First-principles data

Q: What does r²SCAN give for Al4Co4Ni4Cu3Ag (space group Immm, orthorhombic) (remark: doubtful: it includes the strain energy of another functional's geometry)?
A: The energy of mixing from AlCoNiCu and AlCoNiAg in the Pmmm structure is 5.818 meV/atom.